bixbyite In2O3 [Ia-3], F on O's site next to interstitial F by DFT-HSE06 (remark: F_i(+1) can rearrange into a lower defect; F_i can rearrange into a lower defect) → pair binding energy (Fermi level at the host's own trapped hole's level, positive = bound) 0.07 eV
Be$_{2}$GeSiN$_{4}$ [I$\bar{4}$] by DFT-r2SCAN → energy above the convex hull 7 meV atom⁻¹, E$_{coh}$ per atom 5.49 eV atom⁻¹, density 4.15 g/cc
Y$_{2}$Zr$_{8}$O$_{19}$(001) [P$\bar{4}$m2], outermost layer O, subsurface Y, from the bulk band edges by DFT-HSE06 → IP 8.57 eV
BiTeSe(001) [C2/m], outermost layer BiTe, subsurface Se, from the bulk band edges by DFT-HSE06 → electron affinity (EA) 4.13 eV
AgSbF$_{6}$ (silver(I) hexafluoroantimonate) [Ia$\bar{3}$], Sr-for-Ag substitution (Sr$_\text{Ag}$) by r²SCAN with HSE06 band edges → number of unpaired electrons per defect of charge +1 0.00, number of unpaired electrons per defect of charge 0 1, number of unpaired electrons per defect of charge -1 0.00
WO$_{3}$ (tungstic oxide) [Pm$\bar{3}$m], neutral vacant O site (Va$_\text{O}$), under oxygen-rich conditions by DFT-r2SCAN (remark: Another defect let the crystal relax to a form that is 32 meV per atom lower, so the crystal is unstable at 0 K, and these numbers are for the undistorted form) → defect formation energy without geometry optimisation 4.64 eV, change in total magnetization 0.0 μB
Ba$_{3}$Al$_{2}$F$_{12}$ [Pnnm], Al interstitial (Al$_\text{i}$), defect formation energy minimized over growth conditions by r²SCAN with HSE06 band edges → formation energy at the VBM for charge state -3 29.58 eV
HfZrO$_{4}$ (hafnium zirconate) [Pc], W-Ga pair (W$_\text{Hf}$–Ga$_\text{Hf}$), ordered alloy structure by DFT-HSE06 (remark: some electrons of Ga_Hf–W_Hf(-7) may be the host's own; Ga_Hf–W_Hf(-7) may not be converged; the host may rearrange around Ga_Hf–W_Hf(-7); a level of Ga_Hf–W_Hf may be missing; shallow levels aren't counted) → lowest stable charge state -7 e